Calculated properties

With ωB97M-V/SMD//B3LYP-D4, we obtain for Si-Si bond cleavage in SiH(SiH3)2-SiH3 (a cluster model of silicon) by OH⁻ in aqueous solution (+1 explicit H2O, [etchant] = 1 M, associative route) (remark: this method missed its lab check; with so few waters the separated reactants lie too high, so the etchant seems too reactive) a ΔE_elec of the product complex vs. separated reactants of -109.9 kJ mol⁻¹.

With ωB97M-V/SMD//B3LYP-D4, we obtain for the oxidation of the Si-Si bond in the silicon cluster model SiF3-SiH3 by aqueous H2O2/NH3 (3 extra explicit H2O, preassociated etchant at 1 mol/L, multistep oxidation) (remark: this method missed its lab check) a ΔE_elec of the product complex vs. separated reactants of -655.9 kJ mol⁻¹.